Simulation summary

Formula	Case	Method	Remark	Core-level Hf 4f7/2 binding-energy shift (relative to Hf bonded to 12 C in gaseous HfCp2Me2) [eV]
hydroxylated monoclinic HfO2(-111) surface (2.3 terminal OH/nm², 2.3 bridging OH/nm²)	Hf atom (in C11H13Hf; bonded to 11 C, and to O of the surface) of the adsorbed product of the step O-H* + HfCp2Me2 → O-Hf(C5H5)2Me* + CH4, surface concentration Γ = 0.76 nm⁻²	HSE06 ΔSCF on r2SCAN+rVV10 geometries	not checked against measurements; the product may have lower forms; less sure for a transition metal in a compound	-0.24